With r2SCAN+rVV10, we obtain for Ca5Ga2As6 in Pbam a shear modulus of 39 GPa and a Young's modulus of 95 GPa.
With r2SCAN+rVV10, we obtain for HgTeSe2 in C2/m a shear modulus of 18 GPa and a Young's modulus of 45 GPa.
Calculations on AgHg2BSe4 in Pmn21 with r2SCANh yield an E_f of -0.23 eV per atom.
Calculations on MnNb2O6 in Pbcn with HSE06, on the structure from r2SCAN+U yield a high-frequency dielectric constant ε_∞ of 4.83.
Calculations on the (10-13) surface of ordered Hf0.5Ti0.5B2 in P6/mmm with DFT-r2SCAN yield an E_vac − E_F of 4.18 eV.
With DFT-HSE06, we obtain for Nd2SnTe in I41/amd (remark: 4f moments left out) a net spin moment of 0.00 μB/atom.
Calculations on MgCdZn2Te4 in I-42m (temperature: 300) with Boltzmann equation in PET-MAD, on a structure that the potential relaxed and DFT didn't yield a coherence fraction κ_C/κ_L at room temperature (MLIP, BTE) of 0.93 %, a four-phonon scattering fraction for heat-carrying phonons at room temperature (BTE, MLIP) of 18.6 %, a κ-weighted median phonon MFP (MLIP, BTE, 300 K) of 176.8 nm, a lattice thermal conductivity along the a axis at room temperature from the Boltzmann transport equation with a machine learning interatomic potential of 7.90 W/(m K), a lattice thermal conductivity along the b axis at room temperature from the Boltzmann transport equation with a machine-learning potential of 7.90 W/(m K) and a κ_L along c at room temperature (MLIP-BTE) of 7.04 W/(m K).
With DFT-r2SCAN, we obtain for the (110) surface of ordered Sc0.25Al0.75N in Pmn21 a surface energy of 2.10 J/m2.
With DFT-r2SCAN, we obtain for the (100) surface of CsCl-type RhGa a surface energy of 1.52 J/m2.
With DFT-r2SCAN, we obtain for Y2Ir3Si in R-3m a net spin moment of 0.00 μB/atom.
Calculations on Sc3GeN2 in P63/mmc with DFT-r2SCAN yield an electron-phonon resistivity at 300 K of 33.1 uOhm cm.
With Boltzmann equation in the hybrid HSE06+D3, we obtain for Gd2ICl5 in Amm2 (temperature: 300) a mean frequency-normalised phonon linewidth at room temperature from HSE06 Boltzmann transport of 3.07 % and an off-diagonal fraction κ_OD/κ_L at room temperature from phonon Boltzmann transport at the HSE06 level of 7.75 %.
Calculations on Ba7Ti2Nb4O21 in R-3m with DFT-HSE06 yield a theoretical smallest direct gap of 4.03 eV.
Calculations on the (10-10) surface of Nb3Te4 in P63/m with r2SCAN+rVV10 yield a surface energy of 0.66 J/m2.
With r2SCAN+rVV10, without spin-orbit coupling, at 300 K, we obtain for SrSbO2Cl in Cmcm a m*_DOS,e of 1.29 m0 and a valence-band DOS effective mass of 6.28 m0.
With DFT-r2SCAN, we obtain for SrGe(PO4)2 in C2/m an E_f of -2.55 eV per atom.